DFT results

crystal, space group, case, theory, remark, surface energy per unit area [J/m2]
tetragonal SnTa8, No. 139, "(110)-oriented surface, 6.9-Å-thick slab", HSE06, doubtful: it includes the strain energy of another functional's geometry, 3.18
rhombohedral Al3Pd4Ti, No. 166, "(11-20)-oriented surface, 6.5-Å-thick slab", EAM (force field), -, 1.27
CaZn3Ga, I4mm, "(100) surface, 4.2 Å film", HISS, doubtful: it includes the strain energy of another functional's geometry, 0.96
monoclinic MgLiCl2Br, No. 11, "(010)-oriented surface, 11.3-Å-thick slab", rVV10, doubtful: it includes the strain energy of another functional's geometry, 0.35